Calculated properties

1. gaseous W(CO)2(NH3), name: amminedicarbonyltungsten: binary-encounter-Bethe (BEB) theory on Hartree-Fock orbitals with an ωB97M-V threshold (remark: not checked against measurements; Hartree-Fock's electronic state may differ from DFT's) electron-impact TICS at 50 eV 14.5 Å², electron-impact TICS at 70 eV 15.3 Å², electron-impact TICS at 100 eV 14.9 Å², electron-impact TICS at 200 eV 12.1 Å², electron-impact TICS at 500 eV 7.23 Å², electron-impact TICS at 1000 eV 4.42 Å²
2. gaseous AlH(SiMe3), name: hydrido(trimethylsilyl)aluminium: binary-encounter-Bethe (BEB) theory on Hartree-Fock orbitals with an ωB97M-V threshold (remark: not checked against measurements) electron-impact TICS at 50 eV 16.2 Å², electron-impact TICS at 70 eV 16.4 Å², electron-impact TICS at 100 eV 15.4 Å², electron-impact TICS at 200 eV 11.6 Å², electron-impact TICS at 500 eV 6.50 Å², electron-impact TICS at 1000 eV 3.87 Å²
3. gaseous Ir(acac)3, name: tris(acetylacetonato)iridium: binary-encounter-Bethe (BEB) theory on Hartree-Fock orbitals with an ωB97M-V threshold (remark: not checked against measurements; Hartree-Fock's electronic state may differ from DFT's) electron-impact TICS at 50 eV 44.2 Å², electron-impact TICS at 70 eV 47.9 Å², electron-impact TICS at 100 eV 47.7 Å², electron-impact TICS at 200 eV 39.1 Å², electron-impact TICS at 500 eV 23.6 Å², electron-impact TICS at 1000 eV 14.5 Å²
4. gaseous Pd(allyl), name: (allyl)palladium: binary-encounter-Bethe (BEB) theory on Hartree-Fock orbitals with an ωB97M-V threshold (remark: not checked against measurements; Hartree-Fock's electronic state may differ from DFT's) electron-impact TICS at 50 eV 13.2 Å², electron-impact TICS at 70 eV 13.9 Å², electron-impact TICS at 100 eV 13.7 Å², electron-impact TICS at 200 eV 11.1 Å², electron-impact TICS at 500 eV 6.65 Å², electron-impact TICS at 1000 eV 4.07 Å²
5. gaseous Si(NH2), name: amidosilicon: binary-encounter-Bethe (BEB) theory on Hartree-Fock orbitals with an ωB97M-V threshold (remark: not checked against measurements) electron-impact TICS at 50 eV 6.70 Å², electron-impact TICS at 70 eV 6.64 Å², electron-impact TICS at 100 eV 6.14 Å², electron-impact TICS at 200 eV 4.57 Å², electron-impact TICS at 500 eV 2.56 Å², electron-impact TICS at 1000 eV 1.53 Å²
6. gaseous La(OH), name: hydroxolanthanum: binary-encounter-Bethe (BEB) theory on Hartree-Fock orbitals with an ωB97M-V threshold (remark: not checked against measurements; its ionization threshold is unsure; Hartree-Fock's electronic state may differ from DFT's) electron-impact TICS at 50 eV 9.88 Å², electron-impact TICS at 70 eV 9.41 Å², electron-impact TICS at 100 eV 8.52 Å², electron-impact TICS at 200 eV 6.27 Å², electron-impact TICS at 500 eV 3.53 Å², electron-impact TICS at 1000 eV 2.11 Å²
7. gaseous TaCl2(OMe), name: dichloro(methoxo)tantalum: binary-encounter-Bethe (BEB) theory on Hartree-Fock orbitals with an ωB97M-V threshold (remark: not checked against measurements; Hartree-Fock's electronic state may differ from DFT's; spin-contaminated) electron-impact TICS at 50 eV 14.4 Å², electron-impact TICS at 70 eV 15.2 Å², electron-impact TICS at 100 eV 14.7 Å², electron-impact TICS at 200 eV 11.6 Å², electron-impact TICS at 500 eV 6.81 Å², electron-impact TICS at 1000 eV 4.13 Å²
8. gaseous Rh(MeCp)(CO), name: carbonyl(methylcyclopentadienyl)rhodium: binary-encounter-Bethe (BEB) theory on Hartree-Fock orbitals with an ωB97M-V threshold (remark: not checked against measurements; Hartree-Fock's electronic state may differ from DFT's; a ground state's spin is unsure) electron-impact TICS at 50 eV 20.0 Å², electron-impact TICS at 70 eV 21.4 Å², electron-impact TICS at 100 eV 21.1 Å², electron-impact TICS at 200 eV 17.2 Å², electron-impact TICS at 500 eV 10.3 Å², electron-impact TICS at 1000 eV 6.31 Å²
9. gaseous Sn(OH), name: hydroxotin: binary-encounter-Bethe (BEB) theory on Hartree-Fock orbitals with an ωB97M-V threshold (remark: not checked against measurements) electron-impact TICS at 50 eV 6.21 Å², electron-impact TICS at 70 eV 6.21 Å², electron-impact TICS at 100 eV 5.81 Å², electron-impact TICS at 200 eV 4.41 Å², electron-impact TICS at 500 eV 2.52 Å², electron-impact TICS at 1000 eV 1.51 Å²
10. gaseous FeCp(SiH3)(CO)2, name: dicarbonyl(cyclopentadienyl)(silyl)iron: binary-encounter-Bethe (BEB) theory on Hartree-Fock orbitals with an ωB97M-V threshold (remark: not checked against measurements; Hartree-Fock's electronic state may differ from DFT's) electron-impact TICS at 50 eV 19.4 Å², electron-impact TICS at 70 eV 21.2 Å², electron-impact TICS at 100 eV 21.3 Å², electron-impact TICS at 200 eV 17.8 Å², electron-impact TICS at 500 eV 11.0 Å², electron-impact TICS at 1000 eV 6.78 Å²
11. gaseous W(NtBu)(NMe2)2, name: (tert-butylimido)bis(dimethylamido)tungsten: binary-encounter-Bethe (BEB) theory on Hartree-Fock orbitals with an ωB97M-V threshold (remark: not checked against measurements; Hartree-Fock's electronic state may differ from DFT's) electron-impact TICS at 50 eV 32.2 Å², electron-impact TICS at 70 eV 34.0 Å², electron-impact TICS at 100 eV 33.0 Å², electron-impact TICS at 200 eV 26.1 Å², electron-impact TICS at 500 eV 15.3 Å², electron-impact TICS at 1000 eV 9.29 Å²
12. gaseous Ru(MeCp)(dmpd), name: (2,4-dimethylpentadienyl)(methylcyclopentadienyl)ruthenium: binary-encounter-Bethe (BEB) theory on Hartree-Fock orbitals with an ωB97M-V threshold (remark: not checked against measurements; Hartree-Fock's electronic state may differ from DFT's) electron-impact TICS at 50 eV 34.0 Å², electron-impact TICS at 70 eV 36.0 Å², electron-impact TICS at 100 eV 35.0 Å², electron-impact TICS at 200 eV 27.9 Å², electron-impact TICS at 500 eV 16.4 Å², electron-impact TICS at 1000 eV 9.93 Å²
13. gaseous Ru(allyl)2(CO), name: bis(allyl)(carbonyl)ruthenium: binary-encounter-Bethe (BEB) theory on Hartree-Fock orbitals with an ωB97M-V threshold (remark: not checked against measurements; Hartree-Fock's electronic state may differ from DFT's) electron-impact TICS at 50 eV 20.6 Å², electron-impact TICS at 70 eV 22.0 Å², electron-impact TICS at 100 eV 21.7 Å², electron-impact TICS at 200 eV 17.6 Å², electron-impact TICS at 500 eV 10.5 Å², electron-impact TICS at 1000 eV 6.39 Å²
14. gaseous InMe(OSiH3), name: methyl(siloxo)indium: binary-encounter-Bethe (BEB) theory on Hartree-Fock orbitals with an ωB97M-V threshold (remark: not checked against measurements) electron-impact TICS at 50 eV 11.6 Å², electron-impact TICS at 70 eV 12.4 Å², electron-impact TICS at 100 eV 12.1 Å², electron-impact TICS at 200 eV 9.74 Å², electron-impact TICS at 500 eV 5.86 Å², electron-impact TICS at 1000 eV 3.60 Å²
15. gaseous Ni(CO)(N2), name: carbonyl(dinitrogen)nickel: binary-encounter-Bethe (BEB) theory on Hartree-Fock orbitals with an ωB97M-V threshold (remark: not checked against measurements; its ionization threshold is unsure; Hartree-Fock's electronic state may differ from DFT's) electron-impact TICS at 50 eV 7.25 Å², electron-impact TICS at 70 eV 8.31 Å², electron-impact TICS at 100 eV 8.78 Å², electron-impact TICS at 200 eV 8.08 Å², electron-impact TICS at 500 eV 5.48 Å², electron-impact TICS at 1000 eV 3.56 Å²
16. gaseous ZnCl(NEtMe), name: chloro(ethylmethylamido)zinc: binary-encounter-Bethe (BEB) theory on Hartree-Fock orbitals with an ωB97M-V threshold (remark: not checked against measurements) electron-impact TICS at 50 eV 14.8 Å², electron-impact TICS at 70 eV 15.8 Å², electron-impact TICS at 100 eV 15.6 Å², electron-impact TICS at 200 eV 12.7 Å², electron-impact TICS at 500 eV 7.74 Å², electron-impact TICS at 1000 eV 4.81 Å²
17. gaseous AlPhCl, name: chloro(phenyl)aluminium: binary-encounter-Bethe (BEB) theory on Hartree-Fock orbitals with an ωB97M-V threshold (remark: not checked against measurements) electron-impact TICS at 50 eV 17.8 Å², electron-impact TICS at 70 eV 18.5 Å², electron-impact TICS at 100 eV 17.8 Å², electron-impact TICS at 200 eV 13.8 Å², electron-impact TICS at 500 eV 7.93 Å², electron-impact TICS at 1000 eV 4.78 Å²
18. gaseous InMe(vinyl), name: methyl(vinyl)indium: binary-encounter-Bethe (BEB) theory on Hartree-Fock orbitals with an ωB97M-V threshold (remark: not checked against measurements) electron-impact TICS at 50 eV 11.9 Å², electron-impact TICS at 70 eV 12.4 Å², electron-impact TICS at 100 eV 12.0 Å², electron-impact TICS at 200 eV 9.52 Å², electron-impact TICS at 500 eV 5.68 Å², electron-impact TICS at 1000 eV 3.48 Å²
19. gaseous Al(iPr), name: isopropylaluminium: binary-encounter-Bethe (BEB) theory on Hartree-Fock orbitals with an ωB97M-V threshold (remark: not checked against measurements) electron-impact TICS at 50 eV 12.1 Å², electron-impact TICS at 70 eV 12.3 Å², electron-impact TICS at 100 eV 11.5 Å², electron-impact TICS at 200 eV 8.69 Å², electron-impact TICS at 500 eV 4.91 Å², electron-impact TICS at 1000 eV 2.93 Å²
20. gaseous Ni(CO)2(PMe3), name: dicarbonyl(trimethylphosphine)nickel: binary-encounter-Bethe (BEB) theory on Hartree-Fock orbitals with an ωB97M-V threshold (remark: not checked against measurements; its ionization threshold is unsure; Hartree-Fock's electronic state may differ from DFT's) electron-impact TICS at 50 eV 17.2 Å², electron-impact TICS at 70 eV 19.1 Å², electron-impact TICS at 100 eV 19.4 Å², electron-impact TICS at 200 eV 16.7 Å², electron-impact TICS at 500 eV 10.5 Å², electron-impact TICS at 1000 eV 6.61 Å²
21. gaseous Al(O2CH)2, name: bis(formato)aluminium: binary-encounter-Bethe (BEB) theory on Hartree-Fock orbitals with an ωB97M-V threshold (remark: not checked against measurements) electron-impact TICS at 50 eV 9.54 Å², electron-impact TICS at 70 eV 10.6 Å², electron-impact TICS at 100 eV 10.8 Å², electron-impact TICS at 200 eV 9.22 Å², electron-impact TICS at 500 eV 5.73 Å², electron-impact TICS at 1000 eV 3.56 Å²
22. gaseous NbO(OH), name: hydroxooxoniobium: binary-encounter-Bethe (BEB) theory on Hartree-Fock orbitals with an ωB97M-V threshold (remark: not checked against measurements; Hartree-Fock's electronic state may differ from DFT's) electron-impact TICS at 50 eV 7.23 Å², electron-impact TICS at 70 eV 7.77 Å², electron-impact TICS at 100 eV 7.75 Å², electron-impact TICS at 200 eV 6.45 Å², electron-impact TICS at 500 eV 3.95 Å², electron-impact TICS at 1000 eV 2.44 Å²
23. gaseous Nb(NEt2)3, name: tris(diethylamido)niobium: binary-encounter-Bethe (BEB) theory on Hartree-Fock orbitals with an ωB97M-V threshold (remark: not checked against measurements; Hartree-Fock's electronic state may differ from DFT's) electron-impact TICS at 50 eV 41.5 Å², electron-impact TICS at 70 eV 44.1 Å², electron-impact TICS at 100 eV 43.0 Å², electron-impact TICS at 200 eV 34.2 Å², electron-impact TICS at 500 eV 20.1 Å², electron-impact TICS at 1000 eV 12.2 Å²
24. gaseous Ru(CO)3(PMe3), name: tricarbonyl(trimethylphosphine)ruthenium: binary-encounter-Bethe (BEB) theory on Hartree-Fock orbitals with an ωB97M-V threshold (remark: not checked against measurements; Hartree-Fock's electronic state may differ from DFT's) electron-impact TICS at 50 eV 22.9 Å², electron-impact TICS at 70 eV 24.8 Å², electron-impact TICS at 100 eV 24.7 Å², electron-impact TICS at 200 eV 20.2 Å², electron-impact TICS at 500 eV 12.2 Å², electron-impact TICS at 1000 eV 7.48 Å²
25. gaseous Rh(CO)3, name: tricarbonylrhodium: binary-encounter-Bethe (BEB) theory on Hartree-Fock orbitals with an ωB97M-V threshold (remark: not checked against measurements; Hartree-Fock's electronic state may differ from DFT's) electron-impact TICS at 50 eV 11.2 Å², electron-impact TICS at 70 eV 12.5 Å², electron-impact TICS at 100 eV 12.8 Å², electron-impact TICS at 200 eV 11.0 Å², electron-impact TICS at 500 eV 6.91 Å², electron-impact TICS at 1000 eV 4.30 Å²
26. gaseous Ti(NH2)2, name: diamidotitanium: binary-encounter-Bethe (BEB) theory on Hartree-Fock orbitals with an ωB97M-V threshold (remark: not checked against measurements; Hartree-Fock's electronic state may differ from DFT's) electron-impact TICS at 50 eV 9.00 Å², electron-impact TICS at 70 eV 9.46 Å², electron-impact TICS at 100 eV 9.23 Å², electron-impact TICS at 200 eV 7.43 Å², electron-impact TICS at 500 eV 4.44 Å², electron-impact TICS at 1000 eV 2.71 Å²
27. gaseous LaO, name: lanthanum monoxide: binary-encounter-Bethe (BEB) theory on Hartree-Fock orbitals with an ωB97M-V threshold (remark: not checked against measurements; Hartree-Fock's electronic state may differ from DFT's) electron-impact TICS at 50 eV 8.22 Å², electron-impact TICS at 70 eV 8.15 Å², electron-impact TICS at 100 eV 7.62 Å², electron-impact TICS at 200 eV 5.83 Å², electron-impact TICS at 500 eV 3.36 Å², electron-impact TICS at 1000 eV 2.03 Å²
28. gaseous MgI, name: magnesium monoiodide: binary-encounter-Bethe (BEB) theory on Hartree-Fock orbitals with an ωB97M-V threshold (remark: not checked against measurements) electron-impact TICS at 50 eV 9.46 Å², electron-impact TICS at 70 eV 8.89 Å², electron-impact TICS at 100 eV 7.83 Å², electron-impact TICS at 200 eV 5.42 Å², electron-impact TICS at 500 eV 2.87 Å², electron-impact TICS at 1000 eV 1.67 Å²
29. gaseous Al(NMe2)3, name: tris(dimethylamido)aluminium: binary-encounter-Bethe (BEB) theory on Hartree-Fock orbitals with an ωB97M-V threshold (remark: not checked against measurements) electron-impact TICS at 50 eV 24.9 Å², electron-impact TICS at 70 eV 26.4 Å², electron-impact TICS at 100 eV 25.7 Å², electron-impact TICS at 200 eV 20.4 Å², electron-impact TICS at 500 eV 11.9 Å², electron-impact TICS at 1000 eV 7.20 Å²
30. gaseous Sn(OMe), name: methoxotin: binary-encounter-Bethe (BEB) theory on Hartree-Fock orbitals with an ωB97M-V threshold (remark: not checked against measurements) electron-impact TICS at 50 eV 8.60 Å², electron-impact TICS at 70 eV 8.77 Å², electron-impact TICS at 100 eV 8.31 Å², electron-impact TICS at 200 eV 6.40 Å², electron-impact TICS at 500 eV 3.69 Å², electron-impact TICS at 1000 eV 2.22 Å²
31. gaseous Zr(iPr)(OMe)3, name: isopropyltrimethoxozirconium: binary-encounter-Bethe (BEB) theory on Hartree-Fock orbitals with an ωB97M-V threshold (remark: not checked against measurements; Hartree-Fock's electronic state may differ from DFT's) electron-impact TICS at 50 eV 23.2 Å², electron-impact TICS at 70 eV 25.1 Å², electron-impact TICS at 100 eV 24.9 Å², electron-impact TICS at 200 eV 20.3 Å², electron-impact TICS at 500 eV 12.1 Å², electron-impact TICS at 1000 eV 7.42 Å²
32. gaseous HfCpH, name: (cyclopentadienyl)hydridohafnium: binary-encounter-Bethe (BEB) theory on Hartree-Fock orbitals with an ωB97M-V threshold (remark: not checked against measurements; Hartree-Fock's electronic state may differ from DFT's; a ground state's spin is unsure; spin-contaminated; a structure keeps a stray imaginary mode) electron-impact TICS at 50 eV 16.4 Å², electron-impact TICS at 70 eV 16.8 Å², electron-impact TICS at 100 eV 15.9 Å², electron-impact TICS at 200 eV 12.3 Å², electron-impact TICS at 500 eV 7.09 Å², electron-impact TICS at 1000 eV 4.27 Å²